Computed values

Formula & System & Theory & Remark & Result \\
\hline
Si vacancy near the interface of HfO2/SiO2 on Si0.75Ge0.25(001) strained to Si & 1.7 Å into the Si0.75Ge0.25 from interface 1, the upper (001) face of Si0.75Ge0.25 against SiO2, at a site bonded to 1 Ge + 3 Si & r2SCAN & one site in one model; one charge is only metastable; a nearby site is lower; a lower state of another sort isn't counted; includes a wider rearrangement of the stack; not converged with the cell's size; the same calculation in HSE06 missed its lab check & -1/-2 CTL relative to the Si$_{0.75}$Ge$_{0.25}$ VBM 0.66 eV \\
Si vacancy near the pseudomorphic Si$_{0.75}$Ge$_{0.25}$/Si(001) interface & in Si$_{0.75}$Ge$_{0.25}$, 4.8 Å from interface 1, bonded to 4 Si atoms & HISS & one site in one model; a nearby site is lower; a lower state of another sort isn't counted; includes a wider rearrangement of the stack; the same calculation in HSE06 missed its lab check & 0/-1 CTL relative to the Si$_{0.75}$Ge$_{0.25}$ VBM 0.67 eV; -1/-2 CTL relative to the Si$_{0.75}$Ge$_{0.25}$ VBM 0.97 eV \\
H interstitial at the SiO$_{2}$/Si$_{0.75}$Ge$_{0.25}$(110) interface (Si$_{0.75}$Ge$_{0.25}$ strained to Si) & 0.1 Å inside the Si$_{0.75}$Ge$_{0.25}$ from interface no. 2, bonded to 2 Si for the +1 charge state, to 1 Si for the -1 charge state & HISS & one site in one model; its depth differs with its charge; the same calculation in HSE06 missed its lab check & +1/-1 CTL relative to the Si$_{0.75}$Ge$_{0.25}$ VBM 0.68 eV \\